Simulation summary

Within HSE06, a neutral V-on-Ru antisite in V6RuPd (space group Pm-3) (32-atom cell, from the pure elements) (remark: doubtful: it includes the strain energy of another functional's geometry) is found to have an energy of formation of 1.35 eV. Mo substituting for Hf (next to 1 Hf, 12 Mn and 3 Nb) in Hf3NbMn8 (space group P3m1) (1 in 9) was studied in PBEsol, where its density of states N(E) averaged over approximately E_F ± 0.4 eV equals 1.369 states/eV per atom, its spin polarization around the Fermi energy equals 2.10 % and its largest local magnetic moment (spin contribution) equals 0.442 Bohr magnetons.